Formula & Symmetry & System & Functional & Remark & Result \\
\hline
InGaZnO4 & P2/m & Cr on Ga's site, Ga and Zn ordered in rows, charge +1, spin 1, about Cs symmetry, nucleus: Cr with 5 O at 1.75 to 2.09 Å, part of the defect and with the most spin & r2SCAN on HSE06 geometries & not checked against measurements & quadrupole coupling eQVzz/h of ⁵³Cr 28.1 MHz \\
α-quartz silica & - & substitutional chromium on the silicon site (Cr_Si), charge +1, spin 1/2, about C2 symmetry, nucleus: Cr with 4 O at 1.67 to 1.68 Å, part of the defect and with the most spin & HSE06 hybrid DFT & not checked against measurements & quadrupole coupling eQVzz/h of ⁵³Cr 30.7 MHz; field-gradient asymmetry η 0.15 \\
wurtzite gallium nitride & P63mc & substitutional chromium on the gallium site (Cr_Ga), charge 0, spin 3/2, about C1 symmetry, nucleus: Cr with 4 N at 1.95 to 1.99 Å, part of the defect and with the most spin & PBEsol on HSE06 geometries & not checked against measurements & quadrupole coupling eQVzz/h of ⁵³Cr -23.2 MHz \\
β-silicon nitride & - & substitutional chromium on the silicon site (Cr_Si), charge -2, spin 2, about Cs symmetry, nucleus: Cr with 4 N at 1.94 to 2.00 Å, part of the defect and with the most spin & PBEsol on HSE06 geometries & not checked against measurements; the sign means little, as η is near 1 & quadrupole coupling eQVzz/h of ⁵³Cr 31.0 MHz \\